Simulation summary

- IrN2 [P21/c]: HSE06 lattice thermal conductivity in its best direction at 300 K by the Boltzmann equation in HSE06 199.49 W/(m K)
- spinel zinc gallate [Fd-3m]: HSE06 lattice thermal conductivity in its best direction at 300 K by the Boltzmann equation in HSE06 23.32 W/(m K)
- CuCdGe3As5 [P1], temperature: 300: HSE06 (remark: k-mesh untested) lattice thermal conductivity in its best direction at 300 K by the Boltzmann equation in HSE06 8.46 W/(m K), mean lattice thermal conductivity with one isotope of each element at 300 K by the Boltzmann equation in HSE06 8.08 W/(m K), lattice thermal conductivity along a at 300 K by the Boltzmann equation in HSE06 7.99 W/(m K), lattice thermal conductivity along b at 300 K by the Boltzmann equation in HSE06 8.16 W/(m K), lattice thermal conductivity along c at 300 K by the Boltzmann equation in HSE06 7.87 W/(m K)
- Tl2Ag2HgZn3As4Se12 [C2], temperature: 300: HSE06 lattice thermal conductivity in its best direction at 300 K by the Boltzmann equation in HSE06 0.25 W/(m K), mean lattice thermal conductivity with one isotope of each element at 300 K by the Boltzmann equation in HSE06 0.25 W/(m K), share of the heat-carrying phonons' scattering that is by four-phonon collisions at 300 K by the Boltzmann equation in HSE06 25.1 %, free path beyond which half of the heat is carried at 300 K by the Boltzmann equation in HSE06 1.1 nm, lattice thermal conductivity along a at 300 K by the Boltzmann equation in HSE06 0.25 W/(m K), lattice thermal conductivity along b at 300 K by the Boltzmann equation in HSE06 0.24 W/(m K)